We ran r2SCAN on an In atom (neighbours O at 2.04, 2.16 and 2.16 Å; nearest metal Zn at 2.96 Å; 1.96 Å from the defect) with the most spin in its sphere at an O vacancy (charge +1; the missing O was bonded to 2 In and 1 Zn; nearest metals In at 2.0 Å, In at 2.5 Å, Zn at 2.7 Å, Ga at 3.3 Å and In at 3.6 Å) in a-InGaZnO4 at a low density of 4.75 g/cm³ (remark: not checked against measurements; a learned potential made the glass; this method's Ga and In couplings were 30 to 70% too small in two measured radicals; the isotropic part lacks core polarization; this form is never the stable one in HSE06) and found that its isotropic ¹¹⁵In hyperfine coupling is 4575 MHz, its principal ¹¹⁵In hyperfine value (smallest in size) is 4478 MHz, its principal ¹¹⁵In hyperfine value (middle in size) is 4484 MHz and its principal ¹¹⁵In hyperfine value (largest in size) is 4762 MHz.